Calculated properties

Calculations on a nanosheet of ordered GaSe$_{0.5}$S$_{0.5}$ [Cm] (2L) with r²SCAN+D3(BJ) (remark: doubtful) yield a harmonic average of the effective mass of holes over crystal directions of 2.883 mₑ.
With r²SCAN, we obtain for MoW$_{3}$S$_{4}$O$_{4}$ [Cm] a harmonic average of the effective mass of holes over crystal directions of 0.527 mₑ.
With PBE, we obtain for AlGa$_{3}$Y$_{4}$N$_{8}$ [Pm] a harmonic average of the effective mass of holes over crystal directions of 1.796 mₑ.
Calculations on AlScLa$_{2}$O$_{6}$ [R$\bar{3}$] with PW91 (remark: doubtful) yield a harmonic average of the effective mass of holes over crystal directions of 0.996 mₑ.
Calculations on MoWS$_{2}$Se$_{2}$ [Pm] with GLLB-SC yield a harmonic average of the effective mass of holes over crystal directions of 0.891 mₑ.
With SCAN, we obtain for Ti$_{2}$ZrHfMg$_{2}$O$_{10}$ [Cm] a harmonic average of the effective mass of holes over crystal directions of 3.080 mₑ.
Calculations on SiSbAsO$_{7}$ [P6$_{3}$] with SCAN yield a harmonic average of the effective mass of holes over crystal directions of 2.697 mₑ.
Calculations on W2Se3S [Cm] with rev-vdW-DF2 yield a harmonic average of the effective mass of holes over crystal directions of 0.864 mₑ.